Simulation summary

Ti6MnCu4Cd2 [I4/mmm], (001) surface | DFT (r2SCAN) | E$_{surf}$ 1.3 J/m²